DFT results

cubic yttrium oxide, substitutional nickel impurity at the yttrium site, charge 0, spin 1/2, on the Y site with 6 O at a mean 2.28 Å, about Ci symmetry, nucleus: Y with 6 O at 2.20 to 2.35 Å, 4.0 Å from the atom with the most spin, mean of 2 alike by PBEsol on HSE06 geometries (remark: hardly checked against measurements for such a metal; the isotropic part lacks core polarization) => A_iso(⁸⁹Y) -1.78 MHz, anisotropic ⁸⁹Y hyperfine parameter b (A∥ = a + 2b) -0.51 MHz